Calculated properties

DD-PBE0 run on N on O's site in amorphous In-Ga-Zn oxide (In:Ga:Zn = 4:1:1), at an O site originally bonded to Ga at 1.85 Å, Ga at 1.87 Å, In at 2.13 Å (remark: a learned potential made the glass; not checked against measurements, and a related check on crystals missed; one site in one model) finished: reaction energy E_r for occupying the vacant O site from ½N2 (charge state going from 0 to -1, electron chemical potential at the CBM, negative if downhill) = 0.28 eV, reaction energy E_r for occupying the vacant O site from ½N2 (charge state going from +2 to -1, electron chemical potential at the CBM, negative if downhill) = 0.35 eV
DD-PBE0 run on F on O's site in amorphous InGaZnO4 of low density (5.24 g/cm³), at an O site originally bonded to Ga at 1.80 Å, Ga at 1.87 Å, Zn at 1.95 Å (remark: a learned potential made the glass; not checked against measurements; one site in one model) finished: reaction energy E_r for occupying the vacant O site from ½F2 (charge state going from 0 to +1, electron chemical potential at the CBM, negative if downhill) = -3.76 eV, reaction energy E_r for occupying the vacant O site from ½F2 (charge state going from +2 to +1, electron chemical potential at the CBM, negative if downhill) = -4.55 eV
HSE06 (relaxed in HSE06) run on F on O's site in amorphous In-Ga-Zn oxide (In:Ga:Zn = 5:1:6), at an O site originally bonded to Zn at 2.02 Å, Zn at 2.03 Å, In at 2.17 Å, In at 2.19 Å (remark: a learned potential made the glass; not checked against measurements; one site in one model) finished: reaction energy E_r for occupying the vacant O site from ½F2 (charge state going from 0 to +1, electron chemical potential at the CBM, negative if downhill) = -4.52 eV, reaction energy E_r for occupying the vacant O site from ½F2 (charge state going from +2 to +1, electron chemical potential at the CBM, negative if downhill) = -4.14 eV
HISS run on F dopant at the O site of amorphous In-Zn-O with cation ratio In:Zn = 5:1, oxygen site, original nearest neighbors: Zn 1.90 Å, In 2.09 Å, In 2.22 Å (remark: a learned potential made the glass; not checked against measurements; one site in one model) finished: reaction energy E_r for occupying the vacant O site from ½F2 (charge state going from 0 to +1, electron chemical potential at the CBM, negative if downhill) = -6.86 eV, reaction energy E_r for occupying the vacant O site from ½F2 (charge state going from +2 to +1, electron chemical potential at the CBM, negative if downhill) = -4.07 eV
HSE06 (relaxed in HSE06) run on a-InGaZnO (In:Ga:Zn = 1:3:2) with one O atom replaced by N, oxygen site, original nearest neighbors: Ga 1.84 Å, Zn 1.88 Å, In 2.22 Å (remark: a learned potential made the glass; not checked against measurements, and a related check on crystals missed; one site in one model) finished: reaction energy E_r for occupying the vacant O site from ½N2 (charge state going from 0 to -1, electron chemical potential at the CBM, negative if downhill) = -0.60 eV, reaction energy E_r for occupying the vacant O site from ½N2 (charge state going from +2 to -1, electron chemical potential at the CBM, negative if downhill) = -1.53 eV
DFT-HSE06 run on Cl dopant at the O site of amorphous Ga-Zn-O with cation ratio Ga:Zn = 1:5, at an O site with original bond lengths of 1.82 and 1.84 Å (Ga–O) and 1.98 Å (Zn–O) (remark: a learned potential made the glass; not checked against measurements; one site in one model) finished: reaction energy E_r for occupying the vacant O site from ½Cl2 (charge state going from 0 to +1, electron chemical potential at the CBM, negative if downhill) = -1.58 eV, reaction energy E_r for occupying the vacant O site from ½Cl2 (charge state going from +2 to +1, electron chemical potential at the CBM, negative if downhill) = -1.86 eV
DFT-HSE06 run on fluorine incorporated in place of oxygen in the amorphous Ga2O3 network, Ga–O bond distances of 1.86, 1.89 and 1.96 Å at this oxygen site before the defect is introduced (remark: a learned potential made the glass; not checked against measurements; one site in one model) finished: reaction energy E_r for occupying the vacant O site from ½F2 (charge state going from 0 to +1, electron chemical potential at the CBM, negative if downhill) = -3.86 eV, reaction energy E_r for occupying the vacant O site from ½F2 (charge state going from +2 to +1, electron chemical potential at the CBM, negative if downhill) = -5.07 eV
DD-PBE0 run on F on O's site in amorphous In-Ga-Zn oxide (In:Ga:Zn = 5:1:3), at an O site originally bonded to Zn at 1.91 Å, Zn at 1.98 Å, In at 2.16 Å, In at 2.23 Å (remark: a learned potential made the glass; not checked against measurements; one site in one model) finished: reaction energy E_r for occupying the vacant O site from ½F2 (charge state going from 0 to +1, electron chemical potential at the CBM, negative if downhill) = -4.12 eV, reaction energy E_r for occupying the vacant O site from ½F2 (charge state going from +2 to +1, electron chemical potential at the CBM, negative if downhill) = -4.10 eV
DFT-r2SCAN run on F dopant at the O site of amorphous In-Zn-O with cation ratio In:Zn = 1:5, O site originally coordinated by three Zn at 2.02, 2.04 and 2.05 Å and one In at 2.30 Å (remark: a learned potential made the glass; not checked against measurements; one site in one model) finished: reaction energy E_r for occupying the vacant O site from ½F2 (charge state going from 0 to +1, electron chemical potential at the CBM, negative if downhill) = -5.11 eV, reaction energy E_r for occupying the vacant O site from ½F2 (charge state going from +2 to +1, electron chemical potential at the CBM, negative if downhill) = -4.53 eV
DFT-r2SCAN run on a-InGaZnO (In:Ga:Zn = 1:4:1) with one O atom replaced by F, avg. over sites (remark: a learned potential made the glass; not checked against measurements) finished: reaction energy E_r for occupying the vacant O site from ½F2 (charge state going from 0 to +1, electron chemical potential at the CBM, negative if downhill) = -4.60 eV, reaction energy E_r for occupying the vacant O site from ½F2 (charge state going from +2 to +1, electron chemical potential at the CBM, negative if downhill) = -4.81 eV
DD-PBE0 run on nitrogen incorporated in place of oxygen in the amorphous In2O3 network, In–O bond distances of 2.02, 2.10 and 2.16 Å at this oxygen site before the defect is introduced (remark: a learned potential made the glass; not checked against measurements, and a related check on crystals missed; one site in one model) finished: reaction energy E_r for occupying the vacant O site from ½N2 (charge state going from 0 to -1, electron chemical potential at the CBM, negative if downhill) = 1.31 eV, reaction energy E_r for occupying the vacant O site from ½N2 (charge state going from +2 to -1, electron chemical potential at the CBM, negative if downhill) = 1.89 eV
HISS run on N dopant at the O site of amorphous In-Ga-O with cation ratio In:Ga = 1:1, at an O site with original bond lengths of 1.84 and 1.85 Å (Ga–O) and 2.18 Å (In–O) (remark: a learned potential made the glass; not checked against measurements, and a related check on crystals missed; one site in one model) finished: reaction energy E_r for occupying the vacant O site from ½N2 (charge state going from 0 to -1, electron chemical potential at the CBM, negative if downhill) = -0.98 eV, reaction energy E_r for occupying the vacant O site from ½N2 (charge state going from +2 to -1, electron chemical potential at the CBM, negative if downhill) = -2.45 eV
HISS run on a-InGaZnO (In:Ga:Zn = 1:2:1) with one O atom replaced by Cl, avg. over sites (remark: a learned potential made the glass; not checked against measurements; the sites that gave a value needn't be typical) finished: reaction energy E_r for occupying the vacant O site from ½Cl2 (charge state going from 0 to +1, electron chemical potential at the CBM, negative if downhill) = -1.91 eV, reaction energy E_r for occupying the vacant O site from ½Cl2 (charge state going from +2 to +1, electron chemical potential at the CBM, negative if downhill) = -3.05 eV
DFT-r2SCAN run on a-InGaZnO (In:Ga:Zn = 2:3:1) with one O atom replaced by F, at an O site with original bond lengths of 1.86 and 1.87 Å (Ga–O) and 2.30 Å (In–O) (remark: a learned potential made the glass; not checked against measurements; one site in one model) finished: reaction energy E_r for occupying the vacant O site from ½F2 (charge state going from 0 to +1, electron chemical potential at the CBM, negative if downhill) = -4.87 eV, reaction energy E_r for occupying the vacant O site from ½F2 (charge state going from +2 to +1, electron chemical potential at the CBM, negative if downhill) = -4.65 eV
DD-PBE0 run on F on O's site in amorphous In-Zn oxide (In:Zn = 2:1), at an O site originally bonded to In at 2.10 Å, In at 2.18 Å, In at 2.26 Å, In at 2.26 Å (remark: a learned potential made the glass; not checked against measurements; one site in one model) finished: reaction energy E_r for occupying the vacant O site from ½F2 (charge state going from 0 to +1, electron chemical potential at the CBM, negative if downhill) = -4.58 eV, reaction energy E_r for occupying the vacant O site from ½F2 (charge state going from +2 to +1, electron chemical potential at the CBM, negative if downhill) = -4.38 eV
DD-PBE0 run on a-InGaZnO (In:Ga:Zn = 2:1:2) with one O atom replaced by Cl, first shell of the O site before the defect is introduced: Zn at 2.01 Å, In at 2.08, 2.19 and 2.24 Å (remark: a learned potential made the glass; not checked against measurements; one site in one model) finished: reaction energy E_r for occupying the vacant O site from ½Cl2 (charge state going from 0 to +1, electron chemical potential at the CBM, negative if downhill) = -0.99 eV, reaction energy E_r for occupying the vacant O site from ½Cl2 (charge state going from +2 to +1, electron chemical potential at the CBM, negative if downhill) = -3.02 eV